Simulation summary

Sb4Se3SI4 (No. 6) | optB86b-vdW | net spin moment: 0.00 μB/atom
Zr-Ir-Pb-Bi compound Zr3Ir3PbBi2 (No. 44) | r²SCAN | net spin moment: 0.00 μB/atom
Mn4NI5 (I-4) | r2SCAN+U+rVV10 | net spin moment: 0.00 μB/atom
NH4VHCl2 (No. 11) | r²SCAN | net spin moment: 0.00 μB/atom
rubidium gadolinium copper selenide (RbGd2CuSe4) (No. 63) | r2SCAN+rVV10 | net spin moment: 0.00 μB/atom
V4S3Br2 (No. 164) | r2SCAN+rVV10 | net spin moment: 0.00 μB/atom
rubidium vanadium rhodium arsenide (Rb2VRh3As4) (No. 132) | r2SCAN+rVV10 | net spin moment: 0.00 μB/atom
copper zinc titanium sulfide (Cu2ZnTiS4) (No. 111) | r²SCAN | net spin moment: 0.00 μB/atom
calcium gallium nitride (Ca3Ga2N4) (No. 15) | PBE | net spin moment: 0.00 μB/atom
uranium oxide telluride (No. 129) | r²SCAN | net spin moment: 0.67 μB/atom
strontium manganese tin oxide (Sr3MnSnO7) (No. 107) | r2SCAN+U | net spin moment: 0.00 μB/atom
potassium magnesium aluminum fluoride (KMgAlF6) (No. 129) | r²SCAN | net spin moment: 0.00 μB/atom